monoclinic Ge2BiSbTeSe4 in Cm, no. 8 by SevenNet-0 (machine-learned potential) (remark: doubtful: the cell and its end members may not have kept one structure) → mixing energy relative to Ge2BiSbTe5 and Ge2BiSbSe5 in the Cm structure -9.471 meV/atom